Calculated properties

Cs2CuInCl6 [Fm-3m]; HSE06 hybrid DFT; ΔHf -1.50 eV/atom
YTiO3 [R-3]; r2SCAN+U; ΔHf -3.49 eV/atom
NbFe2Rh3 [P4/mmm]; r2SCAN meta-GGA; ΔHf -0.32 eV/atom
Ba3ScInN4 [C2/c]; r2SCAN meta-GGA; ΔHf -0.89 eV/atom
SrOs2O6 [Pmma]; r2SCAN meta-GGA; ΔHf -1.61 eV/atom
Al2SbAs [P-4m2]; r2SCAN+rVV10; ΔHf -0.39 eV/atom
NiO [P63/mmc]; r2SCAN+rVV10; ΔHf -1.14 eV/atom; vs lab value: NiO (Fm-3m): formation enthalpy = -57.5 kcal/mol (298 K)
Li10MnVO7 [P3m1]; r2SCAN+U; ΔHf -2.03 eV/atom
Zn2In2Se5 [I-4]; r2SCAN+rVV10; ΔHf -0.75 eV/atom
ZnCrF4 [P-1]; r2SCAN+U; ΔHf -2.61 eV/atom
PdGaF7 [C2]; r2SCAN+rVV10; ΔHf -2.07 eV/atom
Co2NiCu3As3 [P21/m]; r2SCAN+rVV10; ΔHf -0.14 eV/atom